Relaxed structures from a DFT study of cyclo[C(CH3)(NCH3)N(CH3)Si] adsorbed on Co(0001)

They can include metastable forms and reference structures, such as a clean host or a free molecule. Learned potentials proposed many of the starting structures, and made any amorphous part.

A slab (C4Co64H9N2Si, net moment 102.1 μB), relaxed in rev-vdW-DF2 with the first 32 atoms held:
80
Lattice="9.913 0 0 -4.9565 8.5849 0 0 0 25" pbc="T T F"
Co 0 1.431 6
Co 2.478 1.431 6
Co 4.957 1.431 6
Co 7.435 1.431 6
Co -1.239 3.577 6
Co 1.239 3.577 6
Co 3.717 3.577 6
Co 6.196 3.577 6
Co -2.478 5.723 6
Co 0 5.723 6
Co 2.478 5.723 6
Co 4.957 5.723 6
Co -3.717 7.87 6
Co -1.239 7.87 6
Co 1.239 7.87 6
Co 3.717 7.87 6
Co 1.239 0.715 8.001
Co 3.717 0.715 8.001
Co 6.196 0.715 8.001
Co 8.674 0.715 8.001
Co 0 2.862 8.001
Co 2.478 2.862 8.001
Co 4.957 2.862 8.001
Co 7.435 2.862 8.001
Co -1.239 5.008 8.001
Co 1.239 5.008 8.001
Co 3.717 5.008 8.001
Co 6.196 5.008 8.001
Co -2.478 7.154 8.001
Co 0 7.154 8.001
Co 2.478 7.154 8.001
Co 4.957 7.154 8.001
Co 2.478 1.435 10.037
Co 4.966 1.423 10.043
Co -1.247 3.566 10.039
Co 1.248 3.584 10.046
Co 3.73 3.573 10.038
Co 6.21 3.566 10.044
Co -2.472 5.725 10.031
Co 0.01 5.712 10.021
Co 2.477 5.7 10.008
Co 4.959 5.725 10.032
Co -3.712 7.873 10.032
Co -1.237 7.875 10.017
Co 1.241 7.874 10.045
Co 3.73 7.896 10.008
Co -0.011 1.426 10.061
Co 7.434 1.42 10.088
Co 2.583 7.102 11.919
Co 1.242 0.714 11.977
Co 3.7 0.706 11.969
Co 0.048 2.891 11.953
Co 2.49 2.868 11.977
Co 4.952 2.863 11.966
Co -1.242 5.01 11.961
Co 1.255 5.046 12.018
Co 3.737 5.008 11.973
Co 6.205 5.008 11.964
Co -0.095 7.119 11.982
Co -2.494 7.153 11.973
Co 4.965 7.172 11.969
Co 6.147 0.723 12.102
Co 8.661 0.733 12.109
Co 7.477 2.878 12.053
N 7.882 1.782 13.629
Si 1.284 7.521 13.631
C 6.605 1.22 14.063
H 5.516 3.126 14.126
H -0.221 2.664 14.303
C -1.112 2.165 14.72
C 5.654 2.209 14.731
H 4.671 1.744 14.896
N 1.759 8.582 14.881
H 9.14 1.273 15.272
H -1.602 2.87 15.416
H 6.044 2.545 15.71
C 1.735 8.549 16.332
H 1.884 7.509 16.656
H 5.735 0.32 16.752
H 7.502 0.572 16.762

A slab (C4Co64H9N2Si, net moment 102.1 μB), relaxed in rev-vdW-DF2 with the first 32 atoms held:
80
Lattice="9.913 0 0 -4.9565 8.5849 0 0 0 25" pbc="T T F"
Co 0 1.431 6
Co 2.478 1.431 6
Co 4.957 1.431 6
Co 7.435 1.431 6
Co -1.239 3.577 6
Co 1.239 3.577 6
Co 3.717 3.577 6
Co 6.196 3.577 6
Co -2.478 5.723 6
Co 0 5.723 6
Co 2.478 5.723 6
Co 4.957 5.723 6
Co -3.717 7.87 6
Co -1.239 7.87 6
Co 1.239 7.87 6
Co 3.717 7.87 6
Co 1.239 0.715 8.001
Co 3.717 0.715 8.001
Co 6.196 0.715 8.001
Co 8.674 0.715 8.001
Co 0 2.862 8.001
Co 2.478 2.862 8.001
Co 4.957 2.862 8.001
Co 7.435 2.862 8.001
Co -1.239 5.008 8.001
Co 1.239 5.008 8.001
Co 3.717 5.008 8.001
Co 6.196 5.008 8.001
Co -2.478 7.154 8.001
Co 0 7.154 8.001
Co 2.478 7.154 8.001
Co 4.957 7.154 8.001
Co -0.008 1.42 10.039
Co 2.487 1.438 10.046
Co 4.969 1.427 10.038
Co 7.449 1.42 10.044
Co -1.233 3.579 10.031
Co 1.249 3.566 10.021
Co 3.716 3.554 10.008
Co 6.198 3.579 10.032
Co -2.473 5.727 10.032
Co 0.002 5.729 10.017
Co 2.48 5.727 10.045
Co 4.969 5.749 10.008
Co -1.24 7.874 10.037
Co 1.249 7.862 10.043
Co -3.729 7.865 10.061
Co 3.716 7.859 10.088
Co 3.821 4.956 11.92
Co 1.287 0.745 11.953
Co 3.729 0.722 11.977
Co 6.191 0.717 11.966
Co -0.003 2.863 11.961
Co 2.493 2.9 12.018
Co 4.976 2.862 11.973
Co 7.443 2.862 11.963
Co -1.255 5.007 11.973
Co 1.143 4.973 11.982
Co 6.204 5.026 11.969
Co -0.018 7.145 11.969
Co -2.476 7.153 11.978
Co 8.716 0.732 12.052
Co 2.429 7.162 12.101
Co 4.942 7.172 12.11
Si 2.522 5.377 13.631
N 4.161 8.222 13.63
H 6.752 0.984 14.118
C 2.883 7.661 14.061
H 1.016 0.514 14.309
C 0.121 0.02 14.722
C 6.888 0.067 14.725
N 2.993 6.439 14.882
H 0.947 8.19 14.89
H 5.411 7.712 15.277
H -0.369 0.727 15.415
H 7.277 0.405 15.705
C 2.95 6.412 16.332
H 3.105 5.374 16.663
H 1.984 6.76 16.739
H 3.749 7.03 16.77
